Task: estimate the vdW-DF result for cubic TaAgCu4 intermetallic in #216 (remark: without LO-TO splitting).
Answer: ω_max(Γ) 362 1/cm